Calculated properties

With r2SCAN, we obtain for monoclinic ordered Hg$_{0.5}$Cd$_{0.5}$O (C2/m) a density of 8.82 g/cm³, an energy above competing phases of -17 meV/atom and a cohesive energy of 2.64 eV/atom. Calculations on monoclinic Bi$_4$O$_9$B$_2$ (P2$_1$/c) with r2SCAN yield a density of 8.12 g/cm³, an energy above competing phases of -13 meV/atom and a cohesive energy of 4.90 eV/atom. Calculations on orthorhombic Ho$_2$TeS$_2$ (Immm) with r2SCAN yield a density of 5.85 g/cm³ and an energy above competing phases of -4 meV/atom. With r2SCAN, we obtain for rhombohedral Ga$_3$Co$_4$Ge (R3) a density of 8.83 g/cm³, an energy above competing phases of 49 meV/atom, a cohesive energy of 4.01 eV/atom and a states at Fermi level of 0.77 per eV per atom. With r2SCAN, we obtain for orthorhombic Nb$_2$SrO$_4$ (Pmmn) (non-spin-polarized) a density of 5.97 g/cm³ and a cohesive energy of 6.61 eV/atom. Calculations on tetragonal BeZnO$_2$ (I$\bar{4}$2d) with r2SCAN yield a density of 4.93 g/cm³, an energy above competing phases of 43 meV/atom and a cohesive energy of 5.00 eV/atom. With r2SCAN+rVV10, we obtain for rhombohedral AlCdAsSe (R3m) a density of 4.85 g/cm³, an energy above competing phases of 11 meV/atom and a cohesive energy of 3.37 eV/atom. With r2SCAN+rVV10, we obtain for MgGa2Te4 (I-4) a density of 5.01 g/cm³, an energy above competing phases of -5 meV/atom and a cohesive energy of 3.13 eV/atom.